## V2AgCu (P4mm)
SOGGA11 results
remark: without LO-TO splitting
highest zone-center phonon: 246 cm-1

## CuIn (P63/mmc), -1.5% uniaxial strain along [1-100]
r2SCAN meta-GGA results
remark: doubtful: the k-mesh, or the interpolation on it, may be too coarse; without LO-TO splitting
highest zone-center phonon: 236 cm-1

## hexagonal Ga2SeTe (P-6m2, hexagonal), uniaxially strained by +2.4% along [11-20]
PET-OMAD-S+D3(BJ) (machine-learned potential) results
remark: without LO-TO splitting
highest zone-center phonon: 294 cm-1

## Hg3Cd3S5Se (P3m1)
PET-OMAD-S (machine-learned potential) results
remark: without LO-TO splitting
highest zone-center phonon: 288 cm-1

## orthorhombic MoTaW2 (Immm, orthorhombic), 4 GPa
r2SCAN meta-GGA results
remark: without LO-TO splitting
highest zone-center phonon: 260 cm-1

## monoclinic Cd5S3SeTe2Zn (Cm, monoclinic), under biaxial strain of -3% in the (010) plane
HSE06 hybrid DFT results
remark: without LO-TO splitting
highest zone-center phonon: 303 cm-1

## stannite Ag2CdSe4Sn, under biaxial strain of +3% in the (110) plane
r2SCAN meta-GGA results
remark: without LO-TO splitting
highest zone-center phonon: 221 cm-1

## orthorhombic BaCaLa2O5 (Immm, orthorhombic)
r2SCAN meta-GGA results
remark: without LO-TO splitting
highest zone-center phonon: 685 cm-1

## tetragonal AgBa2CCo (P4/mmm, tetragonal)
vdW-DF2 results
remark: without LO-TO splitting
highest zone-center phonon: 563 cm-1

## Bi2O2Te (I4/mmm), -1.6% biaxial strain in the (110) plane
MACE-MPA-0 (machine-learned potential) results
remark: without LO-TO splitting
highest zone-center phonon: 419 cm-1

## rhombohedral Ge4SSeTe2 (R-3m, rhombohedral), 1.5 GPa
PET-MAD-S 1.6 (machine-learned potential) results
remark: without LO-TO splitting
highest zone-center phonon: 237 cm-1

## hexagonal CGe5 (P-6m2, hexagonal)
PET-OMAD-S (machine-learned potential) results
remark: without LO-TO splitting
highest zone-center phonon: 611 cm-1